- Ru7Co in Fm-3m: HSE12 near-Fermi-level density of states (DOS, window half-width ≈ 0.2 eV) 0.718 states/eV per atom
- Co3Al2 in P4/mmm, +1% isotropic strain within the (001) plane: rSCAN near-Fermi-level density of states (DOS, window half-width ≈ 0.2 eV) 0.565 states/eV per atom, spin polarization near EF -24.57 %, max. atomic spin moment ms 2.066 Bohr magnetons
- YAg2Ga2 in I4/mmm: SCAN+rVV10 near-Fermi-level density of states (DOS, window half-width ≈ 0.2 eV) 0.476 states/eV per atom
- Pt2Ti3Si4 in P3m1: HISS near-Fermi-level density of states (DOS, window half-width ≈ 0.2 eV) 0.547 states/eV per atom
- AgF3 (silver trifluoride) in C2/m: PBEsol+D3(BJ) (remark: doubtful: a missing or small moment may come from starting with too little spin, or none) near-Fermi-level density of states (DOS, window half-width ≈ 0.2 eV) 0.568 states/eV per atom
- W8Pt in I4/mmm, at a pressure of 12 GPa: r2SCAN near-Fermi-level density of states (DOS, window half-width ≈ 0.2 eV) 0.723 states/eV per atom
- CoCu3 in Cmmm: LDA near-Fermi-level density of states (DOS, window half-width ≈ 0.2 eV) 0.644 states/eV per atom, average Fermi velocity 3.602 10⁵ m/s, spin polarization near EF -39.27 %, shear modulus (VRH average) 79.00 GPa, isotropic Young's modulus in the Voigt–Reuss–Hill (VRH) scheme 210.2 GPa, max. atomic spin moment ms 1.216 Bohr magnetons
- Fe5Co4Ni in P4/m: optPBE-vdW near-Fermi-level density of states (DOS, window half-width ≈ 0.2 eV) 0.994 states/eV per atom, spin polarization near EF -72.44 %, max. atomic spin moment ms 2.664 Bohr magnetons